- Al2Ir3Ta in #123, Al-site In, 1 in every 8 substituted: HSE06 (remark: doubtful: it includes the strain energy of another functional's geometry) substitution energy 2.73 eV